First-principles data

Co2Fe8GaSn in I4/mmm / HSEsol / density of electronic states g(E) within roughly 0.4 eV on either side of the Fermi level 0.380 states/eV per atom / spin polarisation near the Fermi level -38.85 % / largest local spin magnetic moment μ_spin 3.154 Bohr magnetons
Ge4Mn3Ti5 in C2/m / DFT (LDA) / density of electronic states g(E) within roughly 0.4 eV on either side of the Fermi level 0.846 states/eV per atom / spin polarisation near the Fermi level 28.02 % / largest local spin magnetic moment μ_spin 1.804 Bohr magnetons
AuCuGe2La2Zn4 in Amm2 / DFT-HSE06 / density of electronic states g(E) within roughly 0.4 eV on either side of the Fermi level 0.329 states/eV per atom
As2YZr in C2/m / DFT-r2SCAN / density of electronic states g(E) within roughly 0.4 eV on either side of the Fermi level 0.395 states/eV per atom / maximum zone-centre vibrational frequency of the computational cell 232.8 cm-1
Hf2In6LaZn3 in C2/m / DFT-r2SCAN / density of electronic states g(E) within roughly 0.4 eV on either side of the Fermi level 0.330 states/eV per atom / maximum zone-centre vibrational frequency of the computational cell 205.7 cm-1
Al2Pd in Fm-3m / DFT (LDA) / density of electronic states g(E) within roughly 0.4 eV on either side of the Fermi level 0.399 states/eV per atom
ordered LuTa0.5Nb0.5Se4 in C2 / DFT-PBEsol / density of electronic states g(E) within roughly 0.4 eV on either side of the Fermi level 0.151 states/eV per atom / polycrystalline shear modulus in the Voigt-Reuss-Hill approximation 30.00 GPa / Young's modulus (Voigt–Reuss–Hill average) 78.81 GPa / maximum zone-centre vibrational frequency of the computational cell 274.7 cm-1 / ΔH_mix relative to LuNbSe4 (C2/c) and LuTaSe4 (C2/c) -0.203 meV atom⁻¹ / VRH Poisson's ratio 0.313
ordered Ba0.5Sr0.5LaPt4 in Immm, in the unit cell of BaSrLa2Au8 / DFT-PBEsol / density of electronic states g(E) within roughly 0.4 eV on either side of the Fermi level 0.602 states/eV per atom